Calculated properties

Formula & Symmetry & System & Theory & Remark & Density of states N(E) averaged over approximately E$_F$ ± 0.4 eV [states/eV per atom] \\
\hline
6R-TaS$_2$ & - & I$_{\mathrm{S}}$ defect (site 1 of 4), 2.78% I-doped & r²SCAN-L & doubtful: the cells may differ in a second way, such as a distortion that only some of them made, so their differences needn't come from the stated change & 0.461 \\
Y$_8$SiSe$_3$S$_4$ & R$\bar{3}$m & Cl$_{\mathrm{Se}}$ defect, 1 out of 6 & DFT-LDA & - & 0.386 \\
hR24-WB$_3$ & R$\bar{3}$m & - & DFT-LDA & - & 0.103 \\
BaAu2Al3 & C2/m & - & r2SCAN meta-GGA & - & 0.388 \\
SrPtNiGa$_2$ & P4/nmm & V$_{\mathrm{Ni}}$[0] defect, supercell size: 30 atoms & HSE06 hybrid DFT & - & 0.390 \\
MgPtPdAu & Pmmm & Pd$_{\mathrm{Pt}}$[0] defect, supercell size: 32 atoms & HISS & - & 0.324 \\
Ti5CuSb2 & C2/c & Fe substituting for Cu, 1 in 4 & r²SCAN+rVV10 & - & 1.056 \\
Au3Ag7Zn & P3 & - & BEEF-vdW & doubtful & 0.251 \\